We ran SevenNet-0 (machine-learned potential) on ordered Ta1.5Nb0.5S5 (Pmm2) and found that its enthalpy of formation is -0.68 eV per atom. When AlIn3P3Sb (Amm2) is calculated with PET-MAD-S 1.6 (machine-learned potential), the Θ_D (elastic) is 278.1 K. We ran r2SCAN meta-GGA on rock-salt lead selenide (Fm-3m) (at 1 GPa) and found that its m_e* is 0.15 m_e. When PbSe (Fm-3m) at ambient pressure is measured, the electron mass is 0.07 m_e (300 K). When BiInTa2Se8 (P2) is calculated with MACE-MPA-0+D3(BJ) (machine-learned potential), the average volume per atom is 24.7 A^3/atom. When AlO6ScY2 (P-6m2) (+0.5% biaxial strain in the (0001) plane) is calculated with DFT (PBEsol), the total energy per atom referenced to zero strain is 0.531 meV atom⁻¹ and the average in-plane stress (σ_xx + σ_yy)/2 (tensile > 0) is 1.282 GPa. We ran GFN1-xTB (tight binding) on ordered Sn0.25Si0.75C (P-43m) (+0.8% uniaxial strain along [111]) and found that its m_e* is 0.52 m_e. When AlAsGaN (P3m1) (-0.8% biaxial strain in the (0001) plane) is calculated with PET-MAD-S 1.6 (machine-learned potential), the total energy per atom referenced to zero strain is 1.192 meV atom⁻¹ and the average in-plane stress (σ_xx + σ_yy)/2 (tensile > 0) is -1.459 GPa. We ran r2SCAN meta-GGA on Ag5HfSn2 (Pmm2) (-1% biaxial strain in the (100) plane) and found that its cell parameter a is 4.752 Å, its cell parameter along the b axis is 5.832 Å, its c lattice constant is 5.555 Å, its theoretical density is 10.30 g/cm3, its mean nearest-neighbor separation is 2.900 Å and its smallest first-neighbour distance of hafnium is 2.932 Å. When β-N2SZr2 (+3% uniaxial strain along [1-100], other dimensions held) is calculated with r2SCAN meta-GGA, the harmonic average of the effective mass of holes over crystal directions is 0.495 m_e, the total energy per atom referenced to zero strain is 10.81 meV atom⁻¹ and the uniaxial stress (tension positive) is 7.682 GPa. When BaO6PbZr2 (Pmm2) is calculated with MACE-MPA-0+D3(BJ) (machine-learned potential), the lowest zone-center optical phonon frequency (negative if imaginary) is 40.68 cm⁻¹. When ordered In0.6Ga0.4As (I-4m2) is calculated with optB88-vdW, the average volume per atom is 27.6 A^3/atom. When anatase-type zirconia (I41/amd) (+1.5% biaxial strain in the (001) plane) is calculated with HSE06@PBE, the calculated energy gap is 5.72 eV. When unstrained ZrO2 (phase not stated) is measured, the band gap is 5.8 eV (indirect). When CuLiS8Ti4 (F-43m) (+1% uniaxial strain along [111]) is calculated with r2SCAN meta-GGA, the average volume per atom is 18.2 A^3/atom. We ran DFT (PBEsol) on Mg4CdZnAs4 (Pm) and found that its average volume per atom is 20.6 A^3/atom. We ran r2SCAN meta-GGA on a sheet of tin diselenide and found that its VBM depth below vacuum is 6.37 eV. When rutile-type CaBr2 (P42/mnm) (at 2 GPa) is calculated with HSE06@PBE, the calculated energy gap is 5.93 eV.